Simulation summary

r2SCAN+rVV10 gives a freestanding (110)-oriented monoclinic HfO$_{2}$ (P21/c) thin film with a thickness of 6 cation layers (bare) (remark: not checked against measurements) a surface energy σ (mean of both faces) of 1.89 J/m^2, a relative energy with the bulk monoclinic (P21/c) phase set to zero of 743.5 meV per cation and a magnitude of the vacuum potential step across the slab of 0.00 eV.

r2SCAN on r2SCAN+rVV10 geometries predicts that a freestanding ($\bar{1}$01)-oriented monoclinic ZrO$_{2}$ (P21/c) thin film with a thickness of 10 cation layers (bare) (remark: not checked against measurements) has a surface energy σ (mean of both faces) of 1.46 J/m^2, a relative energy with the bulk monoclinic (P21/c) phase set to zero of 323.2 meV per cation and a magnitude of the vacuum potential step across the slab of 0.00 eV.

r2SCAN on r2SCAN+rVV10 geometries gives a freestanding rutile-type GeO$_{2}$ (P42/mnm) nanosheet with (100) faces and a thickness of 6 cation layers (bare) (remark: not checked against measurements) a surface energy σ (mean of both faces) of 1.19 J/m^2, an excess energy over the rutile-type (P42/mnm) bulk crystal of 314.4 meV per cation and a magnitude of the vacuum potential step across the slab of 0.00 eV.

r2SCAN on r2SCAN+rVV10 geometries predicts that a free-standing (100) film of 3 cation layers cut from rutile (P42/mnm) SnO2 (bare) (remark: not checked against measurements) has a surface energy σ (mean of both faces) of 1.45 J/m^2, an excess energy over the rutile-type (P42/mnm) bulk crystal of 918.6 meV per cation and a magnitude of the vacuum potential step across the slab of 0.00 eV.

HSE06 on r2SCAN+rVV10 geometries gives a freestanding (100)-oriented monoclinic Hf$_{0.5}$Zr$_{0.5}$O$_{2}$ (P21/c) thin film with a thickness of 6 cation layers (Hf and Zr in alternate planes, with 1 × (3 O replaced by 2 N) on each face per 27 Å² cell) (remark: not checked against measurements) a surface energy σ (mean of both faces, relative to the crystal and free NH3 and H2O at 0 K) of 4.38 J/m^2, a formation energy relative to bulk monoclinic P21/c and gas-phase NH$_{3}$ and H$_{2}$O at 0 K of 1248.9 meV per cation, a substitution energy relative to the bare film per 3 O replaced with 2 N, with NH$_{3}$ as reactant and H$_{2}$O as product (negative if favourable) of 4.556 eV, a magnitude of the vacuum potential step across the slab of 0.00 eV and an IE shift vs. bare film (from bulk E$_{v}$, avg. of both faces) of -2.03 eV.

RPBE//rev-vdW-DF2 gives a (111)-oriented rhodium aluminide surface (No. 221) (outer planes as cut: Al/Rh/Al/Rh at depths of 0.0/0.9/1.7/2.6 Å) (remark: not checked against measurements) a surface energy σ (at mid-range chemical potentials) of 1.94 J/m^2.

PBEsol on r2SCAN+rVV10 geometries predicts that a free-standing (100) film of 8 cation layers cut from rock salt (Fm-3m) MgO (2×2 cell, with 1 × (O added as a peroxide) on each face per 35 Å² cell) (remark: not checked against measurements) has a surface energy σ (mean of both faces, relative to the crystal and free O2 at 0 K) of 1.34 J/m^2, an energy relative to the bulk rock salt (Fm-3m) phase and free O2 at 0 K of 182.8 meV per cation, an adsorption energy per O atom as peroxide, relative to the bare film and O$_{2}$ (negative if favorable) of 0.735 eV and a magnitude of the vacuum potential step across the slab of 0.00 eV.

LDA on rescaled PBEsol geometries gives the (1 1 $\bar{1}$) surface plane of tungsten disilicide (C11b structure, unreconstructed, vicinal to (110), lowest-energy edge termination in PBEsol at midway chemical potentials, whose least coordinated atom is Si with 5 neighbours, with 1 more Si atom per period than the crystal and its terraces would have) (remark: not checked against measurements) a surface energy σ (chemical potentials midway between the pure elements' limits) of 2.46 J/m^2.

LDA on r2SCAN+rVV10 geometries predicts that a free-standing (001) film of 6 cation layers cut from brookite (Pbca) TiO2 (indexed on a 9.2 × 5.4 × 5.1 Å cell, with 3 H2O taken up on each face per 50 Å² cell) (remark: the same calculation in r2SCAN+rVV10 missed its lab check) has a surface energy σ (mean of both faces, relative to the crystal and free H2O at 0 K) of -0.20 J/m^2 and an E$_{ads}$ per H$_{2}$O on the clean slab (negative if exothermic) of -1.585 eV.

RPBE//rev-vdW-DF2 predicts that the (111) surface of Ni2Si (Pnma) (outer planes as cut: Ni/Ni/Ni/Ni at depths of 0.0/0.2/0.3/0.5 Å, axes: 5.0 × 3.7 × 7.0 Å) (remark: not checked against measurements) has a surface energy σ (at mid-range chemical potentials) of 2.02 J/m^2.

rev-vdW-DF2 predicts that a (10$\bar{1}$1)-oriented Al5 W1 surface (No. 182) (outer planes as cut: Al/W/Al/W at depths of 0.0/0.3/0.6/0.9 Å) (remark: not checked against measurements) has a surface energy σ (at mid-range chemical potentials) of 2.53 J/m^2, a surface energy σ (Al-poor limit) of 2.45 J/m^2 and a surface energy σ (Al-rich limit) of 2.61 J/m^2.

PBEsol on r2SCAN+rVV10 geometries predicts that a free-standing (11-20) film of 2 cation layers cut from α (corundum, R-3c) Al2O3 (indexed on a 4.8 × 4.8 × 13.0 Å cell, bare) (remark: not checked against measurements; it may have no barrier to the lower form; only metastable) has a surface energy σ (mean of both faces) of 2.05 J/m^2, an energy relative to the bulk α (corundum, R-3c) phase of 1139.2 meV per cation and a magnitude of the vacuum potential step across the slab of 0.00 eV.

r2SCAN+rVV10 gives an unsupported (0001) nanosheet of 6 cation layers taken from the wurtzite polymorph of GaN (P6_3mc) (2×2 cell, with 3 × (OH⁻ added on the positive face and H⁺ added on the negative face) per 35 Å² cell) (remark: not checked against measurements) a surface energy σ (mean of both faces, relative to the crystal and free H2O at 0 K) of 0.33 J/m^2, an excess energy over bulk wurtzite (space group P63mc) and isolated H$_{2}$O at 0 K of 60.1 meV per cation and a formation energy per pair of surface charges from the clean film and H$_{2}$O (negative when energetically favoured) of -4.645 eV.

PBEsol on r2SCAN+rVV10 geometries predicts that a free-standing (110) film of 8 cation layers cut from zinc blende (F-43m) ZnO (indexed on a 4.5 × 4.5 × 4.5 Å cell, bare) (remark: not checked against measurements) has a surface energy σ (mean of both faces) of 1.04 J/m^2, an energy above the bulk wurtzite phase (P63mc) of 250.1 meV per cation, an energy of the crystal that it was cut from relative to the bulk wurtzite (P63mc) phase of 13.9 meV per cation and a magnitude of the vacuum potential step across the slab of 0.00 eV.

r2SCAN on r2SCAN+rVV10 geometries predicts that a free-standing (110) film of 10 cation layers cut from zinc blende (F-43m) AlN (indexed on a 4.4 × 4.4 × 4.4 Å cell, 2×2 cell, with 3 HF taken up on each face per 54 Å² cell) (remark: not checked against measurements) has a surface energy σ (mean of both faces, relative to the crystal and free HF at 0 K) of -0.49 J/m^2, an excess energy over bulk wurtzite (space group P63mc) and isolated HF at 0 K of -33.9 meV per cation, an energy of the crystal that it was cut from relative to the bulk wurtzite (P63mc) phase of 48.1 meV per cation and an E$_{ads}$ per HF on the clean slab (negative if exothermic) of -3.400 eV.

optB88-vdW//rev-vdW-DF2 gives a (101)-oriented nickel monosilicide surface (No. 62) (outer planes as cut: Si/Si/Si/Ni at depths of 0.0/0.7/1.4/1.5 Å, axes: 5.2 × 3.4 × 5.6 Å) (remark: not checked against measurements) a surface energy σ (at mid-range chemical potentials) of 2.08 J/m^2.

rev-vdW-DF2 predicts that a (210)-oriented trimolybdenum silicide surface (No. 223) (outer planes as cut: Mo/Si/Mo/Mo4Si at depths of 0.0/0.5/1.1/1.6 Å) (remark: not checked against measurements) has a surface energy σ (at mid-range chemical potentials) of 2.92 J/m^2, a surface energy σ (Si-poor limit) of 2.94 J/m^2 and a surface energy σ (Si-rich limit) of 2.91 J/m^2.

PBEsol on r2SCAN+rVV10 geometries predicts that a free-standing ($\bar{2}$01) nanosheet of β-Ga$_{2}$O$_{3}$ (C2/m) containing 6 layers of cations (indexed on a 12.2 × 3.0 × 5.8 Å cell, bare) (remark: not checked against measurements) has a surface energy σ (mean of both faces) of 0.91 J/m^2, an energy relative to the bulk β (C2/m) phase of 213.3 meV per cation and a magnitude of the vacuum potential step across the slab of 0.00 eV.

RPBE on rescaled PBEsol geometries gives a (335)-oriented rhodium surface (No. 225) (unreconstructed, vicinal to (111)) (remark: not checked against measurements) a surface energy σ of 2.05 J/m^2.